| compound | case | theory | dipole moment at R = 1.8 Å [D] | dipole moment at R = 2 Å [D] | dipole moment at R = 2.2 Å [D] | dipole moment at R = 2.4 Å [D] |
|---|---|---|---|---|---|---|
| Al + Nb system (two neutral atoms in free space) | sign convention: + for a positive Nb end, state: lowest found | scalar-relativistic r2SCAN | 2.91 | 1.02 | 1.26 | 1.33 |